Calculations on an In(Hg) center (site 4 of 4) in Hg4Zn3Te7 (space group Cm) (1 in 12) with r2SCAN meta-GGA yield a lattice parameter a of 7.779 Å, a lattice parameter b of 4.525 Å, a cell length c of 26.10 Å, a mean dopant–neighbour distance over the 4 closest atoms of 2.828 Å and a ΔV_atom/V_atom of 0.729 %.
Calculations on a neutral V(Ni) center in PtNi2B (space group Cmcm) (24-atom cell) with HSE06 hybrid DFT yield a density of electronic states g(E) within roughly 0.4 eV on either side of the Fermi level of 0.357 states/eV per atom.